With r2SCAN+rVV10, we obtain for the (100) NdRhO3 surface [Pnma] (remark: about 1.4 eV less on a face of like energy; 4f levels left out) a semilocal ionisation energy of 4.47 eV and a semilocal electron affinity of 3.39 eV.